RuCoBa2O6 [I4/mmm] by r2SCAN+U → ρλ product along the least favorable axis 66.7 ×10⁻¹⁶ Ω m²
GaAu3Ca3 [C2/m] by r2SCAN → N(EF) including spin-orbit coupling 0.55 per eV per atom
CdAu5Li6 [Immm] by r2SCAN → formation energy -0.5 eV per atom
Ga2Co5Y2 [R-3m] by r2SCAN → mean Bader basin volume V_Bader of Y 14.8 Å3, mean Bader basin volume V_Bader of Co 15.2 Å3, mean Bader basin volume V_Bader of Ga 14.8 Å3
In6ZrMg [P4/mmm] by r2SCAN → absolute value of the nuclear quadrupole coupling constant of zirconium 1.46 MHz, highest Zr NQR frequency 0.437 MHz
SrMgIn [C2/m] by r2SCAN → interband part of Im ε(ω) at a photon energy of 0.5 eV 36, interband part of Im ε(ω) at a photon energy of 0.75 eV 38, interband part of Im ε(ω) at a photon energy of 1 eV 24, interband part of Im ε(ω) at a photon energy of 1.25 eV 25, interband part of Im ε(ω) at a photon energy of 1.5 eV 30, interband part of Im ε(ω) at a photon energy of 2 eV 17
TaFeMn2O6 [R3] by r2SCAN+U → VB1–VB2 splitting in the spin channel of the VBM 0.00 eV
HgK4As2 [R-3m] by r2SCAN+rVV10 → K/G 2.13, longitudinal sound velocity vL 2.97 km/s, sound velocity vT (shear mode) 1.60 km/s, average elastic wave velocity vm 1.78 km/s, θD 159 K, κ_min 0.31 W/(m K)
Sr3ScP3 [Pnma] by r2SCAN+rVV10 → nearest-neighbour Sc–P distance 2.57 Å, nearest-neighbour Sr–P distance 3.02 Å
BaBeBr4 [Pnna] by r2SCAN+rVV10 shifted to the HSE06 gap → refractive index n along [100] at λ = 589 nm 1.87, refractive index along the b axis at 589 nm 1.85, n (E ∥ c, λ = 589 nm) 1.84
La4GePSe2 [P2/m] by r2SCAN+rVV10 (remark: metallic, and in good metals electrons carry most of the heat) → K/G 1.70, longitudinal sound velocity vL 4.62 km/s, sound velocity vT (shear mode) 2.65 km/s, average elastic wave velocity vm 2.95 km/s, θD 286 K, κ_min 0.59 W/(m K)
Hf6P2N [C2/m] by r2SCAN → Fermi-level density of states 0.43 per eV per atom
Al3Zn3Nb2 [Pmmm] by r2SCAN (remark: metallic, and in good metals electrons carry most of the heat) → K/G 1.48, longitudinal sound velocity vL 6.39 km/s, sound velocity vT (shear mode) 3.81 km/s, average elastic wave velocity vm 4.22 km/s, θD 507 K, κ_min 1.3 W/(m K)
Al3AgSr [Cmcm] by r2SCAN → dip position in the reflection spectrum 440 nm, reflectance at the local minimum of the reflection spectrum 50 %
Y6Te2Se [C2/m] by r2SCAN+rVV10 → real permittivity ε′ at 633 nm 0.00, imaginary part of the dielectric function at 633 nm 14
LaAgCsBr6 [C2] by r2SCAN+rVV10 shifted to the HSE06 gap → n∞ 1.98, optical dielectric constant 3.93, optical constant n at 589 nm 2.35, long-wavelength refractive-index anisotropy 0.417, double refraction for 589 nm light 1.256, direct absorption edge (α = 1 μm⁻¹) 1.32 eV
La2GeSi2 [Cmcm] by r2SCAN → total magnetic moment per atom 0.1 Bohr magnetons per atom
Sn4PtIrSr2 [Amm2] by r2SCAN → Sr 4d partial density of states at the Fermi level per eV per Sr atom 0.28, Ir 5d partial density of states at the Fermi level per eV per Ir atom 0.44, Pt 5d partial density of states at the Fermi level per eV per Pt atom 0.20, Sn 5s partial density of states at the Fermi level per eV per Sn atom 0.065, Sn 5p partial density of states at the Fermi level per eV per Sn atom 0.31
Ni3Ca5 [I4/mcm] by r2SCAN → mean atomic volume 25 A^3/atom
ZnPt4Y [F-43m] by r2SCAN → smallest platinum–platinum separation d_min 2.64 Å, nearest-neighbour Pt–Zn distance 3.11 Å, nearest-neighbour Y–Pt distance 3.11 Å
HfGaTe [P4/nmm] by r2SCAN → B0 92 GPa
NiW3B3 [Cmcm] by r2SCAN → C44 215 GPa, C55 244 GPa, C66 254 GPa
Sn2CoZr2 [C2/m], 119Sn Mössbauer parameters by r2SCAN → site-averaged isomer shift δIS (CaSnO3 or SnO2 reference) 1.67 mm/s
Mo3W4Nb4 [C2/m] by r2SCAN → nearest-neighbour Nb–Mo distance 2.73 Å, smallest tungsten–tungsten separation d_min 2.74 Å, nearest-neighbour W–Mo distance 2.75 Å, smallest niobium–niobium separation d_min 2.78 Å
Co4Y3B4N3 [I4/mmm] by r2SCAN → total magnetic moment per atom 0.0 Bohr magnetons per atom
Sn2K2Se5 [C2/c] by r2SCAN+rVV10 → effective electron mass in the c direction 0.23 m_0, electron effective mass m* parallel to the reciprocal axis a* 0.95 m_0, effective electron mass in the b direction 1.8 m_0
Mo2O3 (molybdenum sesquioxide) [R-3c] by r2SCAN+U → electron density-of-states effective mass 5.8 m_0, effective density of states in the conduction band at 300 K 3.5e+20 per cm³, splitting between the lowest CB and the next like-spin CB 0.00 eV, valence-band hole effective mass 3.5 m_0, hole density-of-states effective mass 11 m_0, hole effective density of states (Nv) at 300 K 9.3e+20 per cm³
ScZrAg6 [C2/m] by r2SCAN → formation energy -0.1 eV per atom
PdNb2Ta2 [I4/mmm] by r2SCAN → formation energy -0.1 eV per atom
Rh3HfGe2 [P6_3/mmc] by r2SCAN → C11 336 GPa, C12 183 GPa, C13 138 GPa, C33 294 GPa, C44 69.4 GPa
AlMgBa [I4/mmm] by r2SCAN → unscreened free-carrier plasma energy ħω_p 3.01 eV, minimum principal-axis bare plasma energy ħω_p,min 1.20 eV, lowest plasmon energy 9.77 eV, plasmonic figure of merit −ε′/ε″ at 633 nm 0.19, percentage of solar radiation absorbed by an opaque slab 43 %, luminous transmittance T_lum for a 10 nm thin film 26 %
C15 Be2Nb by r2SCAN → Nb 4d partial density of states at the Fermi level per eV per Nb atom 0.79